DFT results

## Mn2PdZn (space group P4/mmm), +1% equibiaxial strain in (001)
PET-OMat-S (machine-learned potential) results
E_strain: 0.917 meV/atom
average in-plane normal stress (+ tensile, − compressive): 1.004 GPa

## Ba2LaMn3O7 (space group Pmmm)
PBE+U results
cell length a: 4.007 Å
b-axis length: 4.138 Å
unit-cell parameter c: 11.97 Å